Q: What does ωB97M-V//ωB97X-D3(BJ) give for the gas-phase ion-pair formation e⁻ + TaCl2(NMe2) → TaCl2⁻ + NMe2⁺ + e⁻ (remark: not checked against measurements; a ground state's spin is unsure; spin-contaminated; the ion is taken intact, though it has a lower isomer)?
A: The 0 K thermochemical threshold energy is 11.22 eV.

Task: estimate the r2SCAN-D4//ωB97X-D3(BJ) result for the electron-attachment-induced fragmentation of vapor-phase CH₂Cl into CH₂⁻ and neutral Cl (remark: not checked against measurements).
Answer: 0 K thermochemical threshold energy 3.51 eV

Q: What does PBE0-D3(BJ)//ωB97X-D3(BJ) give for the process NCl₂Br(g) + e⁻ → NClBr(g) + Cl⁺(g) + 2e⁻ (remark: not checked against measurements)?
A: The 0 K thermochemical threshold energy is 14.41 eV.

Task: estimate the r2SCAN-D4//ωB97X-D3(BJ) result for e + BCl₂(NH₃) → Cl + BCl(NH₃)+ + 2e (dissociative ionization, gas phase) (remark: not checked against measurements).
Answer: 0 K thermochemical threshold energy 10.93 eV

Task: estimate the B2GP-PLYP-D3(BJ)//ωB97X-D3(BJ) result for the gas-phase dipolar dissociation e⁻ + IrI(CO)₂ → IrI(CO)⁻ + CO⁺ + e⁻ (remark: not checked against measurements).
Answer: 0 K thermochemical threshold energy 13.32 eV

Q: What does r2SCAN-D4//ωB97X-D3(BJ) give for the gas-phase dissociative ionization e⁻ + AlFBr2 → AlBr2⁺ + F + 2 e⁻ (remark: not checked against measurements)?
A: The 0 K thermochemical threshold energy is 14.07 eV.

Q: What does r2SCAN-D4//ωB97X-D3(BJ) give for the gas-phase ion-pair formation e⁻ + OEt → HCHO⁺ + CH3⁻ + e⁻ (parent molecule: ethoxyl radical) (remark: not checked against measurements; a structure keeps a stray imaginary mode)?
A: The 0 K thermochemical threshold energy is 11.34 eV.

Task: estimate the B2GP-PLYP-D3(BJ)//ωB97X-D3(BJ) result for the gas-phase dissociative electron attachment e⁻ + SiH2(NEtMe) → SiH2⁻ + NEtMe (remark: not checked against measurements).
Answer: 0 K thermochemical threshold energy 2.00 eV

Q: What does ωB97M-V//ωB97X-D3(BJ) give for the gas-phase ion-pair formation e⁻ + C2H5F → CH3CHF⁺ + H⁻ + e⁻ (parent molecule: fluoroethane) (remark: not checked against measurements)?
A: The 0 K thermochemical threshold energy is 11.18 eV.

Task: estimate the PBE0-D3(BJ)//ωB97X-D3(BJ) result for fragmentation of a free SiS molecule into the Si⁻ anion and atomic sulfur upon electron capture (remark: not checked against measurements).
Answer: 0 K thermochemical threshold energy 4.72 eV

Q: What does CCSD(T)//ωB97X-D3(BJ) give for the gas-phase dissociative electron attachment e⁻ + BH3(PMe3) → BH2(PMe3) + H⁻ (remark: not checked against measurements)?
A: The 0 K thermochemical threshold energy is 3.20 eV.

Q: What does B2GP-PLYP-D3(BJ)//ωB97X-D3(BJ) give for the gas-phase dissociative electron attachment e⁻ + GeMe3(NHMe) → GeMe3⁻ + NHMe (remark: not checked against measurements)?
A: The 0 K thermochemical threshold energy is 2.35 eV.